crystal; space group; functional; result
magnesium beryllium boride (MgBe4B3); #123; r2SCAN meta-GGA; "G-modulus 128 GPa; modulus of elasticity in tension 295 GPa"
RbGaH2; I41/amd; r2SCAN meta-GGA; "volumetric mass density 3.36 g/cm3; decomposition energy (negative if stable) 53 meV per atom; cohesive energy 2.32 eV/atom"
Lu2HfO5; P-1; r2SCAN meta-GGA; net magnetic moment μ 0.00 μB per atom
copper nickel oxide (CuNi3O4); #221; r²SCAN+U; formation energy from the elements -1.09 eV/atom
cesium lanthanum technetium oxide (CsLaTc2O6); #225; r²SCAN+rVV10; "volumetric mass density 7.28 g/cm3; cohesive energy 5.71 eV/atom"
BiCd2I7; P-1; r²SCAN+rVV10; "volumetric mass density 5.21 g/cm3; decomposition energy (negative if stable) 57 meV per atom; cohesive energy 2.11 eV/atom"
LaZr2F11; Ibam; PBE0; calculated band gap E_g 9.13 eV
barium rhodium iridium nitride (Ba2RhIrN2); #164; r²SCAN+rVV10; V/N 25.6 Å³/atom
manganese tin selenide (Mn2SnSe4); #12; r2SCAN meta-GGA; "volumetric mass density 5.22 g/cm3; decomposition energy (negative if stable) 78 meV per atom; cohesive energy 3.47 eV/atom"
BF3; P63/m; r²SCAN+D4; calculated band gap E_g 9.22 eV
calcium silver bromide (CaAgBr3); #164; optB86b-vdW; V/N 30.2 Å³/atom
Li5GeN3; C2/m; r2SCAN meta-GGA; optical dielectric constant calculated with r2SCAN 4.35